Simulation summary

formula; space group; system; functional; remark; result
cubic diamond (C); -; Ag on a lattice site (Ag(C)), charge -1, spin 1, about C3v symmetry, nucleus: C with 4 C at 1.52 to 1.55 Å, 3.93 Å from the atom with the most spin, mean of 6 alike; DFT-HSE06; -; "principal ¹³C hyperfine coupling constant of smallest magnitude 15.6 MHz; middle principal component of the carbon-13 HFC tensor (ordered by magnitude) 15.6 MHz; largest-magnitude principal value of the ¹³C hyperfine tensor 21.3 MHz; core polarisation term of the ¹³C isotropic HFCC -1.57 MHz"
OH-terminated α-cristobalite SiO2(101) with 4.9 OH nm⁻² as single silanols; -; "reaction B-O-H* + GaMe3 → B-O-GaMe2* + CH4 (next cycle's ligand exchange; following O-H* + BCl3 → O-BCl2* + HCl and then O-BCl2* + H2O → O-BCl(OH)* + HCl and then O-BCl(OH)* + H2O → O-B(OH)2* + HCl; the grafted B is bonded to one O of the surface), 1.63 nm² cell"; r2SCAN+rVV10; this method missed its lab check on barriers; "E_act (adsorbed reactants → TS) 0.95 eV; energy of the activated complex with the isolated reactants taken as zero 0.09 eV; reverse energy barrier from the product state before desorption 1.47 eV; effective barrier with desorption included (largest climb from any state to a later one along the reaction path) 0.95 eV"
an extra Nb atom in amorphous MoN; -; relaxed from the largest voids, mean over sites; DFT-r2SCAN; "not checked against measurements; a learned potential made the glass"; insertion energy relative to bulk Nb -0.82 eV
non-crystalline Ga-Zn oxide of metal composition Ga:Zn = 2:1; -; "O atom (bonded to 2 Ga and 1 Zn; 2.72 Å from the defect) at interstitial H (charge -1; as a hydroxyl; nearest metals Ga at 2.4 Å, Zn at 2.5 Å, Zn at 2.6 Å, Zn at 2.6 Å and Ga at 2.7 Å)"; DFT-r2SCAN; "not checked against measurements; a learned potential made the glass; metals trap two of the electrons; includes a lasting rearrangement of the glass; without the cell's charged background, about 0.2 eV higher per unit of positive charge; with the core hole its sign may differ"; "initial-state O 1s binding energy relative to the average for oxygen in the defect-free film -0.17 eV; initial-state O 1s core-level shift (CLS) from the same atom's binding energy in the pristine structure -0.43 eV"
the reaction SiCl3OCH(CH2N(CH3)2)(CH3)* → dmap* + SiCl3* on Ni/Si-terminated NiSi(010) (axes b < a < c); -; dmap: 1-dimethylamino-2-propoxide; rev-vdW-DF2; "this method missed its lab check; the surface itself rearranges; it probably has a faster way to split; only an estimate, as no saddle converged"; "energy barrier for the surface reaction from the adsorbed initial state 0.84 eV; transition-state energy referenced to the vapor-phase reactant -0.58 eV"
C-type Y2O3; -; Y-site Cu (Cu(Y)), charge -1, spin 1/2, on the Y site with 6 O at a mean 2.28 Å, about C1 symmetry, nucleus: Y with 6 O at 2.24 to 2.37 Å, 3.33 Å from the atom with the most spin; PBEsol on HSE06 geometries; "hardly checked against measurements for such a metal; the isotropic part lacks core polarization"; "isotropic part of the ⁸⁹Y hyperfine tensor 1.53 MHz; anisotropic ⁸⁹Y hyperfine parameter b (A∥ = a + 2b) -0.30 MHz"
OH-functionalized amorphous HfO2 (6.7 groups/nm²); -; reaction O-H* + AlMe2Cl → O-AlMeCl* + CH4 (first ligand exchange), 1.19 nm² cell; HSE06-D3(BJ)//r2SCAN+rVV10; "one patch of a glass that a learned potential made; other bonds change too"; "calculated E_gap (thin slab, incl. surface states, TS) 5.22 eV; calculated thin-slab band gap including surface states after the reaction and removal of any gaseous product 5.31 eV; top of the slab's occupied states referenced to vacuum after the step once any gaseous product has left -7.32 eV; lowest unoccupied energy level of the product slab with respect to vacuum, without any gaseous by-product -2.01 eV"
the gas-phase protolysis Cu(acac)2 + H2O2 → Cu(acac)(OOH) + Hacac; -; Hacac: acetylacetone (enol), acac: acetylacetonate; ωB97X-D3(BJ); -; "newly formed Cu–O bond distance in product 1 1.85 angstrom; Cu–O Mayer bond order in the first product (new bond) 1.06; q_Hirshfeld(Cu) in product 1 0.61 e; length of the newly formed H–O bond in the second product 1.01 angstrom; Mayer bond order (MBO) of the newly formed H–O bond in the second product 0.86"
CHCCHCHC on η2-CuAl(001), Al/Cu termination, axes chosen so that b < c < a; -; -; r2SCAN+rVV10//rev-vdW-DF2; the same calculation in rev-vdW-DF2 missed its lab check; ΔEf [CH4(g)/H2(g) reference] 7.61 eV
CHCHCHCHCO* → CCHCHCHCO* + H* on Pt(111); -; -; RPBE//rev-vdW-DF2; not checked against measurements; reaction energy relative to isolated adsorbed species, without coadsorbate interactions 0.02 eV
the reaction CH3CH2I* → CH2CH2I* + H* on Mo(110) precovered with 10.7 F per nm²; -; 1.12 nm² cell; rev-vdW-DF2; "this method missed its lab check on clean surfaces' barriers; the layer has a lower arrangement that the search missed; the barrier may be too high, as the path starts above the reactants' lowest state; the layer rearranges into a higher form than its reference, and a lower one may exist; the clean surface's value is doubtful"; transition-state energy relative to that on the clean surface, both referenced to the gas phase 1.30 eV
non-crystalline Ga-Zn oxide of metal composition Ga:Zn = 5:1; -; "O atom (neighbours Ga at 1.82 Å (which has 4 O), Ga at 1.90 Å (3 O), Zn at 1.98 Å (4 O); 2.97 Å from the defect) at an O vacancy with one H 2.1 Å away (charge -1; as H on metal; the missing O was bonded to 3 Ga; the metals nearest to the vacant site are Ga at 1.5 Å, Ga at 1.6 Å, Ga at 2.1 Å, Ga at 3.2 Å and Zn at 3.3 Å)"; HSE06 ΔSCF on r2SCAN geometries; "not checked against measurements; a learned potential made the glass; metals trap two of the electrons; without the cell's charged background, about 0.2 eV higher per unit of positive charge"; ΔBE(O 1s) relative to the O mean in the defect-free film -0.43 eV
one additional O atom incorporated in an amorphous Zr41Si11N48 matrix; -; in one cell, at the highest saddle of the easiest endless path, with nearby atoms Zr 2.01, Zr 2.04, Zr 2.14 Å away, without zero-point energy; RPBE on rescaled r2SCAN geometries; "not checked against measurements; for H in metallic glasses such barriers are mostly above the measured ones; a learned potential made the glass"; activation energy for permeation per atom relative to triplet O2 gas -1.77 eV
amorphous InGaZnO4 with 6.9 OH per nm²; -; etch step *Zn + *OH + HF(g) + NH3(g) → *Zn-F + H2O(g) + NH3(g) (HF turning OH into H2O, with NH3 as the proton's relay, with its F going to Zn), 1.16 nm² cell; RPBE//r2SCAN+rVV10; "not checked against measurements; one patch of a glass that a learned potential made; the product is barely a minimum; the surface is metastable, as it has a lower form"; reaction energy from the separated reactants to the adsorbed products, before desorption -0.86 eV
Al2SbAs; P-4m2; Ni on Al's site, an ordered alloy; DFT-HSE06; this method missed its lab check on levels; FWHM at 300 K of the luminescence from electron capture by a centre of charge 0 0.26 eV
wurtzite GaN; P63mc; Zn on Ga's site next to Zn on Ga's site, charge -1, spin 1/2, about Cs symmetry, nucleus: Ga with 4 N at 1.92 to 1.96 Å, 3.69 Å from the atom with the most spin, mean of 2 alike; DD-PBE0 on HSE06 geometries; the isotropic part lacks core polarization; "Fermi contact term for ⁶⁹Ga -18.9 MHz; axial hyperfine coupling constant b of ⁶⁹Ga (with A∥ = a + 2b) 0.40 MHz"